Simulation summary

## HgGa4As4Se(0 1 0) (space group Imm2, orthorhombic)
r2SCAN+rVV10 results
surface energy: 0.57 J/m2